Formula & Space group & Theory & ΔH_f [eV atom⁻¹] \\
\hline
LaZn2GaAs & P4/nmm & PET-OMat-S (machine-learned potential) & -0.51 \\